At the RPBE ΔSCF on r2SCAN+rVV10 geometries level, a C atom (in C4H10Ga; bonded to 2 H, C and Ga) of reacted GaEt3 (split into C4H10Ga (on Mo) and C2H5 (on Mo)) on bare Mo(110) (coverage 0.89 per nm²) (remark: its lab check passed, but had no case like this; other products may be lower) shows a C 1s BE (vs. E_F, one-point calibration to experiment) of 283.79 eV.